crystal; system; method; remark; result
Al on Si's site with added H near the interface of SiO2 on the polar faces of 4H-SiC; 5.9 Å into the 4H-SiC from interface 1, the Si face, (0001), of 4H-SiC against SiO2; HISS; "one site in one model; not checked against measurements"; energy change on passivation with the atomic chemical potential set by H₂ molecules and the Fermi level at the center of the 4H-SiC bandgap (negative if energy is released) 1.04 eV
an O dangling bond (backed by two Al) with added H near the interface of amorphous Al2O3 on monolayer WSe2; 1.5 Å into the amorphous Al2O3 from interface 1; r2SCAN+rVV10; "one site in one model; a lower structure may be missing; not checked against measurements"; passivation reaction energy (negative if exothermic) exchanging atoms with H₂ molecules at a Fermi level at mid-gap of monolayer WSe₂ -1.67 eV
a Si vacancy with added 3 H near the interface of Si2N2O on Si(001); 3.5 Å into the Si from interface 1; r2SCAN; "one site in one model; a broken-symmetry spin state; an unsure charge correction; not checked against measurements"; reaction energy ΔE for passivation with a reservoir of H₂ molecules (Fermi level in the middle of the silicon band gap, negative when exothermic) -3.48 eV
(V_N + H) near the interface of polar-oriented GaN with overlying Si₃N₄; 5.1 Å into amorphous Si₃N₄ from interface 1 (Ga face, (0001), of GaN); HSE06; "one site in one model; includes a wider rearrangement of the stack; the passivant doesn't stay bonded at the defect; its rebonding leaves an atom further out short of a bond; its depth differs with its charge; not checked against measurements"; defect passivation energy with a reservoir of H₂ molecules and a mid-gap Fermi level in GaN (negative for an exothermic reaction) -1.49 eV
Si dangling bond (backed by three Si) with added H near the interface of SiO2 on Si0.75Ge0.25(001) strained to Si; at a depth of 0.8 Å in the Si₀.₇₅Ge₀.₂₅ from interface 2; HISS; "one site in one model; a lower structure may be missing; the same calculation in HSE06 missed its lab check"; defect passivation energy with a reservoir of H₂ molecules and a mid-gap Fermi level in Si₀.₇₅Ge₀.₂₅ (negative for an exothermic reaction) -1.16 eV
N on O's site with added H near the interface of amorphous SiO2 on amorphous InGaZnO4; 6.3 Å into the amorphous InGaZnO4 from interface 2; HSE06; "one site in one model; includes a wider rearrangement of the stack; an unsure charge correction; its depth differs with its charge; the passivant doesn't stay bonded at the defect; not checked against measurements"; passivation energy with respect to molecular H₂ for E_F at midgap of amorphous InGaZnO₄ (exothermic < 0) -2.10 eV
N on Si's site with added H near the interface of Si3N4 on Si(001); 2.1 Å into the Si from interface 1; HSE06; "one site in one model; includes a wider rearrangement of the stack; not checked against measurements"; reaction energy ΔE for passivation with a reservoir of H₂ molecules (Fermi level in the middle of the silicon band gap, negative when exothermic) -1.23 eV
O dangling bond (backed by one Si) with added H near the interface of amorphous SiO2 on monolayer MoS2; at a depth of 0.5 Å in amorphous SiO₂ from interface 1; r2SCAN+rVV10; "one site in one model; a lower structure may be missing; the same calculation in HSE06 missed its lab check"; passivation reaction energy (negative if exothermic) exchanging atoms with H₂ molecules at a Fermi level at mid-gap of monolayer MoS₂ -2.32 eV